Computed values

Within r2SCAN, Li4AmAs2 in R-3m is found to have an E_form of -0.93 eV/atom.
SrCa2NpN4 in Imma, no. 74 was studied in r2SCAN, where its E_form equals -1.27 eV/atom.
Within r2SCAN, Ce2UTaN4 in P2/m, no. 10 is found to have an E_form of -1.57 eV/atom.
YMgPdPt in F-43m, no. 216 was studied in r2SCAN, where its E_form equals -0.95 eV/atom.
Li3Pu2Cl8 in P-1, no. 2 was studied in r2SCAN, where its E_form equals -2.23 eV/atom.
TaCr3Al2C2 in P3m1, no. 156 was studied in r2SCAN, where its E_form equals -0.20 eV/atom.
Within r2SCAN+rVV10, C22H20CoN6O10 in P-1, no. 2 is found to have an E_form of -0.41 eV/atom.
Within r2SCAN+rVV10, Rb3Au3As2 in R-3m, no. 166 is found to have an E_form of -0.55 eV/atom.
RbAg3Br6 in P1, no. 1 was studied in r2SCAN+rVV10, where its E_form equals -0.66 eV/atom.
Sc8P3NS4 in R-3m, no. 166 was studied in r2SCAN, where its E_form equals -1.94 eV/atom.
NaV2Cl8 in C2/m, no. 12 was studied in r2SCAN+U+rVV10, where its E_form equals -1.39 eV/atom.
Within r2SCAN+rVV10, Tl5Mg3Br12 in P-62m is found to have an E_form of -1.23 eV/atom.
Within r2SCAN+U, CuZn2F6 in P42/mnm is found to have an E_form of -2.35 eV/atom.
Within r2SCAN, BaNbTeO6 in P-31c, no. 163 is found to have an E_form of -2.28 eV/atom.
Cs3CdBr6 in Cmc21, no. 36 was studied in r2SCAN+rVV10, where its E_form equals -1.49 eV/atom.
Rb2TaCl6 in I4/mmm, no. 139 was studied in r2SCAN+rVV10, where its E_form equals -2.00 eV/atom. When Rb2TaCl6 (phase not stated) is measured, the formation enthalpy is -1669 kJ/mol, or -1.922 eV/atom (single crystal, 298 K).
Within r2SCAN+rVV10, Sr6Ge2ON in Fm-3m, no. 225 is found to have an E_form of -1.18 eV/atom.
MnFe2Te3 in P21/m was studied in r2SCAN+rVV10, where its E_form equals -0.23 eV/atom.
SnIrS in P21/c, no. 14 was studied in r2SCAN, where its E_form equals -0.41 eV/atom.
Within r2SCAN, SrZnSi2 in Pnma, no. 62 is found to have an E_form of -0.35 eV/atom.
Zr4TiAg in P4/mmm, no. 123 was studied in r2SCAN, where its E_form equals 0.00 eV/atom.
C12H17N3O2 in P-1, no. 2 was studied in r2SCAN+rVV10, where its E_form equals -0.22 eV/atom.
Within r2SCAN+rVV10, C6H6FN in Pca21, no. 29 is found to have an E_form of -0.21 eV/atom.
BaY2S3 in P-3m1, no. 164 was studied in r2SCAN, where its E_form equals -2.30 eV/atom.
Within r2SCAN, Y2Au8Ga in Immm, no. 71 is found to have an E_form of -0.55 eV/atom.
Sc2Mg3Zr3 in Amm2, no. 38 was studied in r2SCAN, where its E_form equals 0.07 eV/atom.
SrLa2Ag2Al7 in R-3m, no. 166 was studied in r2SCAN, where its E_form equals -0.44 eV/atom.
CaRh2Ga in P63/mmc, no. 194 was studied in r2SCAN, where its E_form equals -0.68 eV/atom.
K3Tm2BiTe6 in C2/m was studied in r2SCAN+rVV10, where its E_form equals -1.33 eV/atom.
Within r2SCAN+rVV10, K2Ho2PaS6 in C2/m is found to have an E_form of -2.11 eV/atom.
Within r2SCAN+rVV10, TaAsO4 in C2/m, no. 12 is found to have an E_form of -2.33 eV/atom.
Within r2SCAN+rVV10, TlPbSnBr5 in C2/c, no. 15 is found to have an E_form of -0.88 eV/atom.